Simulation summary

## rutile TiO2 (P42/mnm, No. 136), pressurized to 4.5 GPa
DFT-PBE results
relative enthalpy ΔH vs. the Fd-3m polymorph: -376.4 meV per atom

## tetragonal SiO2 (I41/amd, No. 141), pressurized to 1.5 GPa
LDA (VWN) results
remark: doubtful: it includes the strain energy of another functional's geometry
relative enthalpy ΔH vs. the Fd-3m polymorph: -17.93 meV per atom